{"compound": "KCdSb", "space_group": "P4/nmm", "system": "-0.75% uniaxial strain along [110]", "method": "r2SCAN", "remark": "doubtful: the gap is so narrow that the bands may be crossed or inverted", "theoretical minimum direct energy gap [eV]": 0.067}
{"compound": "MnFePd6", "space_group": "Fm-3m", "method": "AM05", "magnetic moment per atom [μB per atom]": 1.08}
{"compound": "Fe7Ni", "space_group": "C2/m", "system": "-0.8% uniaxial strain along [100]", "method": "PET-OMat-S (machine-learned potential)", "volume per atom [A^3/atom]": 11.4}
{"compound": "ScAlGa2N4", "space_group": "Pm", "system": "+1.8% shear strain between [001] and [100]", "method": "PET-OMat-S (machine-learned potential)", "E(ε) − E(0) [meV atom⁻¹]": 1.041, "shear stress [GPa]": 1.482}
{"compound": "GeSiO4", "space_group": "F-43m", "method": "PBEsol", "remark": "doubtful", "volume per atom [A^3/atom]": 19.3}
{"compound": "NaCl-type VO", "method": "PBE", "DOS at E_F [states/eV per atom]": 1.095, "⟨v_F⟩ [10⁵ m/s]": 4.643}
{"compound": "Ge2Ga2Se5", "space_group": "P-3m1", "method": "rSCAN", "mean density of states in a window of roughly ±0.2 eV centred on E_F [states/eV per atom]": 0.143}
{"compound": "K2WO4", "space_group": "C2/m", "system": "(001) in-plane biaxial strain of +0.8%", "method": "PET-OMAD-S (machine-learned potential)", "E(ε) − E(0) [meV atom⁻¹]": 0.420, "average in-plane normal stress (+ tensile, − compressive) [GPa]": 0.454}